## LuScV2O8 in I-4m2
CHGNet 0.3.0 (machine-learned potential) results
lowest optical phonon at the zone centre (negative if imaginary): 83.25 cm⁻¹

## triclinic La1 Ni1 O4 in P-1
r²SCAN results
remark: doubtful: this method may have relaxed the cell to another structure than the given one
lowest optical phonon at the zone centre (negative if imaginary): 82.66 cm⁻¹